DFT results

At the r²SCAN level, Y2ScTe4 (C2/m) shows a density of 5.51 g/cm³, an energy above competing phases of 17 meV/atom and a states at Fermi level of 0.35 per eV per atom.